With RPBE, we obtain for the (001) Mg2 Ni1 Sc1 surface (space group Cmcm) (slab: large) an Ead of S using RPBE of -2.59 eV.
With the study of adsorption in HSE06+D4 (starting from r2SCAN's structures), we obtain for the (104) Be3 Ni5 surface (space group P4/mmm) a ΔE_ads of H (HSE06-D4) of -0.94 eV.
Calculations on Al3 Nb2 Pd1 (space group P63/mmc) with r2SCAN yield a magnetic moment of 0.00 μB/atom.
Calculations on the (102) surface of HgCdS2 (space group I-42d) with r2SCAN+rVV10 yield a surface energy per unit area of 0.47 J/m2.